Simulation summary

Compound; Symmetry; Case; Functional; Result; lab value
MgAu2Al; P63/mmc; -1% uniaxial strain along [0001]; PBE; "cell parameter a 4.421 Å; length of lattice vector c 8.628 Å; density 10.12 g cm⁻³; average nearest-neighbour interatomic distance 2.721 Å; shortest Au–neighbor distance in the first coordination shell 2.660 Å; d_max from Au to its first coordination shell 2.958 Å"; -
rhombohedral ordered LiTa0.5Nb0.5O3; R3; -2.25% uniaxial strain along [0001]; PBEsol; "cell parameter a 5.172 Å; length of lattice vector c 13.48 Å; density 6.121 g cm⁻³; average nearest-neighbour interatomic distance 1.933 Å; shortest Nb–neighbor distance in the first coordination shell 1.900 Å; d_max from Nb to its first coordination shell 2.069 Å"; -
cubic NbC; -; -; PBEsol; "cell parameter a 4.448 Å; density 7.918 g cm⁻³; average nearest-neighbour interatomic distance 2.224 Å; shortest Nb–neighbor distance in the first coordination shell 2.224 Å; d_max from Nb to its first coordination shell 2.224 Å"; a = 4.471 Å (before irradiation), density 7.8 g/cm³ (fcc, pyrolytic deposit)
LiCaAlF6; P-31c; +1.5% biaxial strain in the (0001) plane; PBEsol; "cell parameter a 5.079 Å; length of lattice vector c 9.492 Å; density 2.945 g cm⁻³; average nearest-neighbour interatomic distance 1.895 Å; shortest Li–neighbor distance in the first coordination shell 2.031 Å; d_max from Li to its first coordination shell 2.031 Å"; "unstrained LiCaAlF6 (P-31c): a = 5.008, c = 9.643 Å; unstrained LiCaAlF6 (trigonal, P-31c): density 2.99 g/cm³ (300 K)"